{"formula": "BaAu2", "sg": "P6/mmm", "xc": "r2SCAN meta-GGA", "G-modulus [GPa]": 18, "Young's modulus (Y) [GPa]": 49}
{"formula": "GeS2", "sg": "Fdd2, No. 43", "xc": "r2SCAN meta-GGA", "G-modulus [GPa]": 9, "Young's modulus (Y) [GPa]": 22, "lab value": "GeS2 (amorphous): shear modulus = 6.06 GPa (glass, listed for glass transition range), Young's modulus = 20 GPa"}
{"formula": "Ag2SiS3", "sg": "P21/c, No. 14", "xc": "r2SCAN meta-GGA", "G-modulus [GPa]": 14, "Young's modulus (Y) [GPa]": 37}
{"formula": "Zr10In3Bi3", "sg": "P-62m, No. 189", "xc": "r2SCAN meta-GGA", "G-modulus [GPa]": 46, "Young's modulus (Y) [GPa]": 119}
{"formula": "K2Sn3O7", "sg": "Pnma, No. 62", "xc": "r2SCAN meta-GGA", "G-modulus [GPa]": 47, "Young's modulus (Y) [GPa]": 122}
{"formula": "Ba4Zn3Ga5", "sg": "P-6m2, No. 187", "xc": "r2SCAN meta-GGA", "G-modulus [GPa]": 19, "Young's modulus (Y) [GPa]": 50}
{"formula": "Cu2MoO5", "sg": "C2/m, No. 12", "xc": "r²SCAN+U", "G-modulus [GPa]": 23, "Young's modulus (Y) [GPa]": 62}
{"formula": "Cs2GeF6", "sg": "Fm-3m, No. 225", "xc": "r2SCAN meta-GGA", "G-modulus [GPa]": 7, "Young's modulus (Y) [GPa]": 18}
{"formula": "IrAg7", "sg": "Fm-3m, No. 225", "xc": "r2SCAN meta-GGA", "G-modulus [GPa]": 36, "Young's modulus (Y) [GPa]": 98}
{"formula": "InWO4", "sg": "Cmmm, No. 65", "xc": "r2SCAN meta-GGA", "G-modulus [GPa]": 90, "Young's modulus (Y) [GPa]": 238}
{"formula": "YNiIn", "sg": "P-62m, No. 189", "xc": "r²SCAN+rVV10", "G-modulus [GPa]": 34, "Young's modulus (Y) [GPa]": 91}
{"formula": "LiGdUF8", "sg": "I-4", "xc": "r²SCAN+U", "G-modulus [GPa]": 17, "Young's modulus (Y) [GPa]": 45}